Sr3Ta2O8 (R-3m) by SevenNet-0 (machine-learned potential) (remark: doubtful: the cell is unstable against strain in DFT) → elastic modulus C11 102.7 GPa, elastic modulus C12 48.10 GPa, elastic modulus C13 70.53 GPa, elastic modulus C33 195.9 GPa, elastic modulus C44 -5.68 GPa